Simulation summary

Crystal & Symmetry & Theory & Remark & Result \\
\hline
orthorhombic BeGaAsTe & No. 24 & DFT (r2SCAN) & - & D_calc 5.14 g/cm³; energy relative to the most stable decomposition products 53 meV atom⁻¹; atomization energy per atom 3.34 eV per atom \\
cubic Ti4ON3 & No. 221 & DFT (r2SCAN) & - & shear modulus 177 GPa; Young modulus 440 GPa \\
tetragonal Ni5Au4Ga6 & No. 139 & DFT (r2SCAN) & - & D_calc 12.17 g/cm³; energy relative to the most stable decomposition products 62 meV atom⁻¹; atomization energy per atom 3.84 eV per atom; N(EF) 0.36 per eV per atom \\
orthorhombic NaTcO4 & No. 63 & DFT (r2SCAN) & - & ΔEf -1.77 eV per atom \\
La3ScMo8Al16 & I4/mmm & DFT (r2SCAN) & - & D_calc 5.57 g/cm³; energy relative to the most stable decomposition products 72 meV atom⁻¹; atomization energy per atom 4.57 eV per atom; N(EF) 0.52 per eV per atom \\
monoclinic As4S4 & No. 15 & evGW0 from r2SCAN & - & evGW0 direct band gap 3.25 eV \\
tetragonal Sc5Ge4 & No. 92 & DFT (r2SCAN) & - & average volume per atom 19.7 Å³ per atom \\
monoclinic SrSn3(PO4)4 & No. 4 & DFT-PBEsol & - & magnetic moment 0.00 μ_B/atom \\
monoclinic Be2FeAl3O8 & No. 11 & r2SCAN+U & - & average volume per atom 8.5 Å³ per atom \\
triclinic BaAg23CdNi7F48 & No. 2 & r2SCAN+U & - & shear modulus 14 GPa; Young modulus 39 GPa \\
orthorhombic Bi2SF4 & No. 63 & r2SCAN+rVV10 & - & average volume per atom 15.8 Å³ per atom \\
triclinic CrMoAs22Te12Se24 & No. 1 & r2SCAN+rVV10 & the magnetic order is undecided & magnetic moment 0.10 μ_B/atom \\